Calculated properties

Formula	Case	Functional	Remark	Result
adsorbed Mn cluster of size n = 6 on Ti(0001)	lowest form found, unreacted with the surface	GGA-PBEsol	the same calculation in r2SCAN+rVV10 missed its lab check; includes a change of the slab's own moment; rests on an intact structure that is metastable against reacting with the surface; the program warned about an electronic state; the slab's magnetism may be an artefact; its magnetic state differs between methods	reaction energy for dissociation into adsorbed fragments of 4 and 2 atoms 0.69 eV; reaction energy for dissociation into adsorbed fragments of 3 and 3 atoms 0.32 eV
cluster of 6 Ru atoms on the bare GaN(10-10) surface	lowest form found, unreacted with the surface	HSE06+D3(BJ)//r²SCAN+rVV10	the same calculation in r2SCAN+rVV10 missed its lab check; a larger cell may hold a lower, longer shape; the program warned about an electronic state; the flat form isn't level	reaction energy for dissociation into adsorbed fragments of 4 and 2 atoms 2.37 eV
adsorbed Cu cluster of size n = 6 on Si(110) whose top Si atoms each carry one H	lowest form found, unreacted with the surface	HSE06+D3(BJ)//r²SCAN+rVV10	the same calculation in r2SCAN+rVV10 missed its lab check; includes a change of depth between the clusters; a larger cell may hold a lower, longer shape; rests on an intact structure that is metastable against reacting with the surface	reaction energy for dissociation into adsorbed fragments of 4 and 2 atoms 1.47 eV
Sn_6 adsorbed on the (2×1) O/W(110) surface with 0.50 ML O in triply coordinated sites	lowest form found, unreacted with the surface	RPBE	the same calculation in r2SCAN+rVV10 missed its lab check; a larger cell may hold a lower, longer shape; the flat form isn't level	reaction energy for dissociation into adsorbed fragments of 4 and 2 atoms -0.05 eV